Computed values

Task: estimate the HSE06 on r²SCAN geometries result for an In atom (bonded to 5 O and 1 H; to 5 O without the defect; 2.04 Å from the defect) at interstitial H (charge -1; as H on metal; nearest metals In at 1.8 Å, In at 2.0 Å, In at 3.3 Å, Zn at 3.4 Å and Ga at 3.4 Å) in low-density amorphous InGaZnO4 (5.53 g/cm³) (remark: such values missed their lab check, which had only other elements; a learned potential made the glass; usually not the lowest form at this charge).
Answer: ¹¹⁵In C_Q 173 MHz

Task: estimate the CCSD(T)//ωB97X-D3(BJ) result for the gas-phase dissociation SiCl3(NMe2) → SiCl2(NMe2) + Cl (remark: not checked against measurements).
Answer: BDE at 0 K 4.74 eV

Q: What does PBEsol (partly with r²SCAN force constants) + T-matrix and Boltzmann transport give for Ga-site Nb (Nb_Ga) in wurtzite GaN (space group No. 186) ([defect] = 1×10²⁰ cm⁻³, q = +2, ignoring scattering from mobile carriers) (remark: the same calculation in r2SCAN missed its lab check on dopants that give free carriers; the defect's scattering is probably a little low; from a small supercell, whose images affect the defect strongly)?
A: The average inverse phonon lifetime due to defects at 1 THz is 0.066 ns⁻¹, the average inverse phonon lifetime due to defects at 1.5 THz is 0.34 ns⁻¹, the average inverse phonon lifetime due to defects at 2 THz is 1.1 ns⁻¹, the average inverse phonon lifetime due to defects at 3 THz is 5.8 ns⁻¹, the average inverse phonon lifetime due to defects at 4 THz is 31 ns⁻¹ and the average inverse phonon lifetime due to defects at 6 THz is 32 ns⁻¹.

Q: What does r²SCAN ΔSCF on r²SCAN+rVV10 geometries give for a Br atom (bonded to Hf; accepting an H bond from O; one of 4 alike) of intact adsorbed HfBr4 on α-cristobalite SiO2 (101) with a trimethylsiloxy grafting density of 2.4 nm⁻² and a surface OH density of 2.4 nm⁻² (at a coverage of 0.61/nm²) (remark: not checked against measurements; one of several forms of this termination)?
A: The Br 3d5/2 binding energy shift relative to Br bonded to Hf in gas-phase HfBr4 is -1.87 eV, the initial-state contribution to the bromine 3d5/2 chemical shift from bromine bonded to hafnium in HfBr4 vapour is -0.98 eV and the final-state component ΔE_final of the Br 3d5/2 shift from Br bonded to Hf in HfBr4 gas is -0.89 eV.

Q: What does ωB97M-V//ωB97X-D3(BJ) give for the gas-phase dissociation HfF3(OH)⁺ → HfF3 + OH⁺ (remark: not checked against measurements)?
A: The dissociation energy D_0 is 6.78 eV.

Task: estimate the RPBE//rev-vdW-DF2 result for the surface reaction CH3CH(CH2)NC(CH3)O* + O* ⟶ CH3CH(CH)NC(CH3)O* + OH* on the Co(0001) slab.
Answer: activation barrier from reactants adsorbed at infinite separation 1.05 eV

Q: What does r²SCAN give for wurtzite Al0.75Sc0.25N with 4.17% of the anions replaced by As (cell and ions relaxed to zero stress, single Al36Sc12N46As2 SQS cell)?
A: The √(C33^D/ρ) is 9.34 km/s.

Task: estimate the HSE06 on r²SCAN+rVV10 geometries result for brookite TiO2 with 2 Ga substituting for Ti and 1 O vacancy per 16 formula units (most stable configuration found, fully relaxed cell, P1 symmetry) (remark: not checked against measurements; the brookite cell's phonons weren't tested).
Answer: calculated energy band gap 4.0 eV

Q: What does r²SCAN+rVV10 give for a neutral Ga atom on Si's site in clean Si(001)-(2×1) surface, εxx = εyy = −1.5% (in-plane supercell area 2.29 nm²) (remark: includes a rearrangement of the surface)?
A: The mean length of the Ga atom's bonds to the host (in the fourth atomic layer (between the dimer rows)) is 2.38 Å and the mean length of the Ga atom's bonds to the host (in the fourth atomic layer (under a dimer row)) is 2.45 Å.

Task: estimate the transition-state theory on PBE0-D3(BJ) result for the gas-phase reaction Hf(nBu)Cl3 → HfHCl3 + C4H8 (C4H8: 1-butene) (remark: not checked against measurements; the saddle lies below the separated products).
Answer: log10(k∞/s⁻¹) at 200 °C -0.5, log10(k∞/s⁻¹) at 300 °C 1.9 and log10(k∞/s⁻¹) at 400 °C 3.5

Task: estimate the r²SCAN+rVV10 result for a C atom (in C6H5CoO; bonded to O and Co, and to 3 W of the surface) of reacted CoCp(CO)2 (split into C6H5CoO (on W) and CO (on W)) on adsorbate-free W(110) (at a coverage of 0.88/nm²) (remark: other products may be lower).
Answer: d(C–O) 1.38 Å, d(C–Co) 1.95 Å, d_min(C_ads–W_surf) 2.05 Å, longest C–W(surf) bond length 2.25 Å and vertical position with respect to the top non-H surface atom prior to adsorption 1.3 Å

Task: estimate the RPBE//rev-vdW-DF2 result for Mo(CO)6(g) + 2 O3(g) → Mo(s) + 6 CO2(g) (remark: this method missed its lab check, putting depositions too far uphill).
Answer: ZPE-uncorrected reaction energy (electronic energies only) -16.78 eV, reaction free energy ΔG(T = 200 °C, pi = 1 bar for each gas) -18.15 eV, reaction free energy ΔG(T = 300 °C, pi = 1 bar for each gas) -18.47 eV and reaction free energy ΔG(T = 400 °C, pi = 1 bar for each gas) -18.77 eV

Q: What does PBEsol on r²SCAN geometries give for one impact of a neutral 50 eV Ar atom on monolayer MoS2 (incident along the normal, aimed at a point 0.1 Å from the highest atom, which is S, on a line that passes 0.10 Å from S at the top and 1.73 Å from Mo 1.6 Å below the top, slab at 0 K) (remark: not checked against measurements; one trajectory, not a mean)?
A: The ΔE from the pre-impact slab and free projectile to the relaxed slab and everything that left it, at rest is 6.39 eV.

Task: estimate the r²SCAN-D4//ωB97X-D3(BJ) result for gaseous SbH2(tBu) (name: (tert-butyl)dihydridoantimony) (remark: not checked against measurements; the ion is at best metastable).
Answer: EA_adiab -0.36 eV and vertical detachment energy (VDE) of the anion 0.71 eV

Task: estimate the HSE06 result for germanium substituting for zinc near the interface of amorphous HfO2 on amorphous InGaZn4O7 (at a depth of 2.3 Å in amorphous InGaZn4O7 from interface 1) (remark: one site in one model; shallow levels aren't counted).
Answer: lowest-formation-energy charge state across the whole amorphous InGaZn4O7 band gap 2 e

Q: What does transition-state theory with Eckart tunneling on ωB97M-V//ωB97X-D3(BJ) give for the gas-phase ligand exchange Mo(CH2CHCH2)Cp(CO)2 + AlCl3 → MoCpCl(CO)2 + Al(CH2CHCH2)Cl2 (remark: not checked against measurements; in ωB97M-V at 300 °C it's limited by the products' separation, so only an upper bound)?
A: The log10(k∞/cm³ molecule⁻¹ s⁻¹) at 100 °C is -28.0, the log10(k∞/cm³ molecule⁻¹ s⁻¹) at 200 °C is -23.6, the log10(k∞/cm³ molecule⁻¹ s⁻¹) at 300 °C is -20.8 and the log10(k∞/cm³ molecule⁻¹ s⁻¹) at 400 °C is -18.8.

Task: estimate the r²SCAN result for Ga-site Cr (Cr_Ga) in beta-Ga2O3 (space group No. 12) (6-fold O-coordinated Ga site, mean distance 2.00 Å, total magnetic moment 1 μB for q = +2 and 2 μB for q = +1, metastable configuration for q = +2) (remark: may be a broken-symmetry spin state; one charge would lose its carrier to a band).
Answer: ΔQ (+2/+1) 1.53 amu^½ Å and largest atom displacement on changing charge state, +2/+1 0.09 Å

Task: estimate the r²SCAN+rVV10 with PBEsol's Born charges and ε∞ result for anatase TiO2 with 3 Sc for Ti and 1 interstitial Sc in 12 formula units (lowest arrangement found, stress-free, space group P1, the ideal anatase cell's axes a ≤ b, single domain at 0 K and fixed strain) (remark: this method missed its lab check; functionals disagree over twofold along one direction; the cell is polar, so this may be a frozen ferroelectric's response).
Answer: mean static relative permittivity 43.3, a-axis static dielectric constant 33.8, static dielectric tensor component εbb 76.3 and total (ionic + electronic) dielectric constant in the c direction 19.8

Task: estimate the ωB97M-V//ωB97X-D3(BJ) result for gaseous Ni(CO)2(N2) (name: dicarbonyl(dinitrogen)nickel).
Answer: contribution of carbon 2p atomic orbitals to the molecular orbital holding the excess electron in the relaxed anion 46 %, contribution of nitrogen 2p atomic orbitals to the molecular orbital holding the excess electron in the relaxed anion 23 %, contribution of oxygen 2p atomic orbitals to the molecular orbital holding the excess electron in the relaxed anion 16 %, residual weight of the relaxed anion's extra-electron orbital after projecting out the occupied free-atom shells 15 % and √⟨r²⟩ of the excess-electron orbital at the anion's equilibrium structure 2.4 Å

Task: estimate the HSE06 ΔSCF on r²SCAN geometries result for H in an interstitial position complexed with a Mg monovacancy (H_i–V_Mg) in MgO (magnesium oxide) (space group No. 225) (charge -1, atom: O with 5 Mg at 1.99 to 2.05 Å, 2.2 Å from the defect) (remark: such values missed their lab check).
Answer: O 1s core-electron binding energy shift (ΔCEBE) relative to the pristine lattice -1.13 eV

Q: What does r²SCAN give for 3C-SiC (space group F-43m) with 1.56% of the C atoms replaced by In (7.6×10²⁰ cm⁻³) (periodic dopants in charge state q = 0, undoped lattice parameters from r2SCAN, w/o SOC) (remark: not checked against measurements)?
A: The magnetic moment per dopant atom is 1.01 Bohr magnetons, the on-site magnetic moment of indium is 0.22 Bohr magnetons and the magnetic moment μNN on the neighbors of In is 0.19 Bohr magnetons.

Task: estimate the rev-vdW-DF2 with HSE06 band edges result for Be on Si's site in diamond cubic Si (space group Fd-3m) (with the pure elements as reservoirs) (remark: not checked against measurements).
Answer: defect formation energy at mid-gap 1.67 eV and energetically most favorable charge state, Fermi level halfway between VBM and CBM -2 e

Q: What does HSE06 + Boltzmann transport with a constant mean free path give for ScPtGe (scandium platinum germanide) (space group No. 62) (r²SCAN geometry, b < a < c setting) (remark: the same calculation in r2SCAN missed its lab check; so anisotropic that a polycrystal's value can lie far from the mean)?
A: The apparent carrier concentration from the magnitude of the mean Hall coefficient at 295 K is 2.31 ×10²² cm⁻³ and the μH(295 K) per nm of mean free path is 1.49 cm2/V·s.

Task: estimate the r²SCAN-D4//ωB97X-D3(BJ) result for gaseous Mn(OAc)2⁻ (septet, anion of: bis(acetato)manganese) (remark: a ground state's spin is unsure).
Answer: quintet electronic energy relative to the septet 0.25 eV